First-principles data

[DFT-PBEsol] BaPd2Ga (11-20) [No. 166], 8.8 Å film: surface energy = 0.9 J m⁻²
[rVV10] Co2TeO3Cl2 [No. 11] (remark: doubtful: it relaxed to a cell whose proportions differ from the given one's by over 8%): magnetization M = 0.8 μ_B/atom
[DFT-r2SCAN] Cs2CaCd2S4 [No. 12], Vac_S^{0} (3-fold site), 36-atom cell: average displacement of first-nearest-neighbor atoms away from the defect site = -0.327 Å, greatest distance moved by any host atom = 0.467 Å
[DFT-r2SCAN] TiTaSi, slab cut parallel to the (100) plane, about 11 Å thick (on the ordered crystal's own axes), with Nb for the outermost Ti: electronic DOS in a window of about ±0.2 eV centered on the Fermi energy = 0.712 states/eV per atom
[DFT-HSE06] Pt2B (010) [No. 58], 11.2 Å film: work function = 5.0 eV
[DFT-r2SCAN] Li2PtF6 (100) [No. 136], 7.0 Å film: ionization potential = 8.2 eV
[HISS] Mg3RuPd2Sn3 (10-10) [No. 189], 13.1 Å film: work function = 4.4 eV
[DFT (LDA)] Zr2Ge, slab cut parallel to the (101) plane, about 10 Å thick, with Fe for the outermost Ge: work function = 3.9 eV